Simulation summary

Q: What does PBEsol give for CuIn (R-3m) (on the lattice of AuIn)?
A: The mean NN distance is 2.824 Å and the average Cu-site bond length (6 nearest neighbors) is 2.824 Å.

Task: estimate the PBEsol result for trigonal VZr7N8 (P-3m1, No. 164) (constrained to the VMo7N8 lattice).
Answer: mean NN distance 2.107 Å and average Zr-site bond length (6 nearest neighbors) 2.162 Å

Q: What does PBE give for orthorhombic Nb2AsP (Imm2, No. 44) (under biaxial strain of +2% in the (001) plane, other dimensions fixed)?
A: The mean NN distance is 2.601 Å, the d_min(Nb–first shell) is 2.566 Å and the longest center-to-vertex distance in the Nb coordination polyhedron is 2.663 Å.

Task: estimate the PBEsol result for trigonal TiMoC (P3m1, No. 156) (+1% strain along [0001], no Poisson relaxation).
Answer: mean NN distance 2.105 Å, d_min(Ti–first shell) 2.101 Å and longest center-to-vertex distance in the Ti coordination polyhedron 2.101 Å

Task: estimate the r2SCAN result for hexagonal TaNbCo3Cu3 (P-6m2, No. 187) (under biaxial strain of +2.4% in the (11-20) plane, other dimensions fixed).
Answer: mean NN distance 2.539 Å, d_min(Co–first shell) 2.519 Å and longest center-to-vertex distance in the Co coordination polyhedron 2.743 Å

Task: estimate the PBEsol result for monoclinic Ti3NiSi4 (Pm, No. 6) (under biaxial strain of -4.5% in the (100) plane, other dimensions fixed).
Answer: mean NN distance 2.375 Å, d_min(Si–first shell) 2.219 Å and longest center-to-vertex distance in the Si coordination polyhedron 2.913 Å

Q: What does PBEsol give for a two-dimensional (2D) nanosheet of SnZrS4?
A: The mean NN distance is 2.526 Å, the separation of the outermost nuclei along the surface normal is 3.204 Å, the a is 3.633 Å, the unit cell dimension b is 12.67 Å and the average Sn-site bond length (6 nearest neighbors) is 2.574 Å.

Q: What does r2SCAN give for monoclinic TiRuWN3 (Pm, No. 6) (constrained to the TiTaWN3 lattice)?
A: The mean NN distance is 2.060 Å and the average Ru-site bond length (6 nearest neighbors) is 2.300 Å.

When ZnO (F-43m) is measured, a = 4.47 Å (zinc-blende).
Task: estimate the PBE result for B3 zinc(II) oxide.
Answer: mean NN distance 2.004 Å, a 4.629 Å and average Zn-site bond length (4 nearest neighbors) 2.004 Å

Q: What does PBE give for trigonal W3MoFe8 (P3m1, No. 156) (under biaxial strain of +2% in the (10-10) plane, other dimensions fixed) (remark: doubtful)?
A: The mean NN distance is 2.462 Å, the d_min(Fe–first shell) is 2.289 Å and the longest center-to-vertex distance in the Fe coordination polyhedron is 2.433 Å.

Q: What does PBEsol give for SrCd3O4 (R-3m) (on the lattice of SrCa3O4)?
A: The mean NN distance is 2.422 Å and the average Cd-site bond length (6 nearest neighbors) is 2.412 Å.

Task: estimate the r2SCAN result for tetragonal TiWO4 (I-4m2, No. 119) (under biaxial strain of -2.25% in the (001) plane, other dimensions fixed).
Answer: mean NN distance 1.908 Å, d_min(O–first shell) 1.907 Å and longest center-to-vertex distance in the O coordination polyhedron 2.113 Å

Q: What does r2SCAN give for SnGe3Te4 (Cm) (-1.5% biaxial strain in the (001) plane, other dimensions held)?
A: The mean NN distance is 2.835 Å, the d_min(Ge–first shell) is 2.806 Å and the longest center-to-vertex distance in the Ge coordination polyhedron is 3.281 Å.

Q: What does r2SCAN give for InN (indium(III) nitride) (under biaxial strain of -4.5% in the (10-10) plane, other dimensions fixed)?
A: The mean NN distance is 2.099 Å, the d_min(In–first shell) is 2.099 Å and the longest center-to-vertex distance in the In coordination polyhedron is 2.111 Å.

Task: estimate the r2SCAN result for monoclinic Nb3ZrN4 (C2/m, No. 12) (constrained to the Hf3ZrN4 lattice).
Answer: mean NN distance 2.206 Å and average Nb-site bond length (6 nearest neighbors) 2.272 Å

Q: What does LDA give for orthorhombic Ba2YGaTe5 (Cmc21, No. 36) (-3.6% strain along [001], no Poisson relaxation)?
A: The mean NN distance is 2.889 Å, the d_min(Ga–first shell) is 2.569 Å and the longest center-to-vertex distance in the Ga coordination polyhedron is 2.695 Å.

Q: What does PBEsol give for a two-dimensional (2D) nanosheet of SnGePCl (in-plane εxx = εyy = +2.25%)?
A: The mean NN distance is 2.502 Å, the separation of the outermost nuclei along the surface normal is 8.178 Å, the d_min(Ge–first shell) is 2.432 Å and the longest center-to-vertex distance in the Ge coordination polyhedron is 2.549 Å.

Task: estimate the PBE result for monoclinic Ta2ZrCN2 (Pm, No. 6) (constrained to the Ta2NbCN2 lattice).
Answer: mean NN distance 2.094 Å and average Zr-site bond length (6 nearest neighbors) 2.236 Å

Task: estimate the PBE result for orthorhombic PdNi5Sn2 (Pmm2, No. 25) (+4.5% shear, axes [100] and [010]).
Answer: mean NN distance 2.572 Å, d_min(Ni–first shell) 2.547 Å and longest center-to-vertex distance in the Ni coordination polyhedron 2.897 Å

Task: estimate the PBEsol result for orthorhombic MgSiN2 (Pna21) (on the lattice of MnSiN2).
Answer: mean NN distance 1.814 Å and average Mg-site bond length (4 nearest neighbors) 2.067 Å

Q: What does PBEsol give for In5AlN6 (Cm) (+2.25% uniaxial strain along [100], other dimensions held)?
A: The mean NN distance is 2.079 Å, the d_min(N–first shell) is 1.908 Å and the longest center-to-vertex distance in the N coordination polyhedron is 2.243 Å.

Task: estimate the PBEsol result for orthorhombic MnFe3 (Pmm2, No. 25) (under biaxial strain of +1.6% in the (010) plane, other dimensions fixed).
Answer: mean NN distance 2.398 Å, d_min(Mn–first shell) 2.398 Å and longest center-to-vertex distance in the Mn coordination polyhedron 2.498 Å

Task: estimate the PBEsol result for Ge3Sn2SiN8 (Pm) (+3% uniaxial strain along [100], other dimensions held).
Answer: mean NN distance 1.848 Å, d_min(Ge–first shell) 1.840 Å and longest center-to-vertex distance in the Ge coordination polyhedron 1.885 Å

Task: estimate the PBE result for hcp gold (+1.8% shear, axes [1-100] and [0001]).
Answer: mean NN distance 2.912 Å, d_min(Au–first shell) 2.912 Å and longest center-to-vertex distance in the Au coordination polyhedron 3.001 Å